DFT results

- (100) Y2Co2Ga surface in Cmmm, #65, film 5.6 angstroms in thickness: HSE06 DOS near E_F (about ±0.2 eV) 0.466 states/eV per atom, spin polarisation near the Fermi level -21.64 %, maximum atom-resolved spin moment 1.798 μB
- (100) ScTi2PtN surface in I4/mcm, #140, film 8.5 angstroms in thickness: HSE06 DOS near E_F (about ±0.2 eV) 0.261 states/eV per atom
- (11-20) Co2AgAl4 surface in R3m, #160, film 4.2 angstroms in thickness: WC DOS near E_F (about ±0.2 eV) 0.843 states/eV per atom, spin polarisation near the Fermi level -33.56 %, maximum atom-resolved spin moment 1.642 μB
- PtAu4Ag4 in I4/mmm: SOGGA DOS near E_F (about ±0.2 eV) 0.282 states/eV per atom
- (10-10) BaCu2Al surface in R-3m, #166, film 7.4 angstroms in thickness: LDA (remark: doubtful) DOS near E_F (about ±0.2 eV) 0.530 states/eV per atom
- Au3Cu, film with its surfaces parallel to the (0001) planes, ~12 Å thick ({0001} of the parent hexagonal lattice), outermost Au replaced by Ag: vdW-DF3-opt2 (remark: doubtful) DOS near E_F (about ±0.2 eV) 0.492 states/eV per atom
- (100) Sr4Sb2N surface in I4/mmm, #139, film 7.5 angstroms in thickness: PBEsol DOS near E_F (about ±0.2 eV) 0.702 states/eV per atom
- (110) MgCu5 surface in C2/m, #12, film 10.0 angstroms in thickness: WC DOS near E_F (about ±0.2 eV) 0.336 states/eV per atom
- (010) In2AlSb3 surface in Cm, #8, film 5.8 angstroms in thickness: r2SCAN DOS near E_F (about ±0.2 eV) 0.324 states/eV per atom
- Ga4AlN2P3 in R3m, #160: HSE06 DOS near E_F (about ±0.2 eV) 0.020 states/eV per atom
- (100) perovskite LaTiO3 surface in Pnma, #62, film 8.4 angstroms in thickness: HISS DOS near E_F (about ±0.2 eV) 0.344 states/eV per atom
- Y2RhSi2 in P4/mbm, (100) surface, 9.7 Å film: r2SCAN DOS near E_F (about ±0.2 eV) 0.703 states/eV per atom
- La3Rh2In3 in P-62m, #189: HSE06 DOS near E_F (about ±0.2 eV) 0.562 states/eV per atom
- Pd2Au2Bi, film with its surfaces parallel to the (100) planes, roughly 14 angstroms thick, using the ordered phase's crystallographic axes, outermost gold atoms replaced by platinum: PBEsol (remark: doubtful: the cells may differ in a second way, such as a distortion that only some of them made, so their differences needn't come from the stated change) DOS near E_F (about ±0.2 eV) 0.580 states/eV per atom
- CoPtCu2 in I-4m2, (100) surface, 7.4 Å film: LDA DOS near E_F (about ±0.2 eV) 1.172 states/eV per atom, spin polarisation near the Fermi level -70.42 %, maximum atom-resolved spin moment 1.883 μB
- CoMnS3 in P21/m: r2SCAN DOS near E_F (about ±0.2 eV) 0.350 states/eV per atom, spin polarisation near the Fermi level 99.89 %, maximum atom-resolved spin moment 3.714 μB
- MnFe2CoPt2 in P4mm, (110) surface, 5.6 Å film: LDA DOS near E_F (about ±0.2 eV) 1.391 states/eV per atom, spin polarisation near the Fermi level -21.91 %, maximum atom-resolved spin moment 3.548 μB
- (110) MoPt2Cu surface in P4/mmm, #123, film 7.8 angstroms in thickness: HISS DOS near E_F (about ±0.2 eV) 0.599 states/eV per atom
- CaNiAl, film with its surfaces parallel to the (010) planes, roughly 8 angstroms thick, using the ordered phase's crystallographic axes, outermost nickel atoms replaced by platinum: PBEsol DOS near E_F (about ±0.2 eV) 0.434 states/eV per atom
- (100) Mg3Ge2 surface in P43212, #96, film 8.0 angstroms in thickness: TM DOS near E_F (about ±0.2 eV) 0.209 states/eV per atom
- ZrTiMo2C4 in C2/m, #12: PBEsol DOS near E_F (about ±0.2 eV) 0.337 states/eV per atom
- (010) ZrPt4Pd surface in Cmcm, #63, film 5.9 angstroms in thickness: PBEsol DOS near E_F (about ±0.2 eV) 0.805 states/eV per atom
- Sc3In2Se6, film with its surfaces parallel to the (010) planes, roughly 12 angstroms thick, using the ordered phase's crystallographic axes, outermost indium atoms replaced by bismuth: HISS+SOC DOS near E_F (about ±0.2 eV) 0.227 states/eV per atom
- (11-20) BaPdAgZn surface in R3m, #160, film 4.5 angstroms in thickness: r2SCAN+D3(BJ)-ATM DOS near E_F (about ±0.2 eV) 0.444 states/eV per atom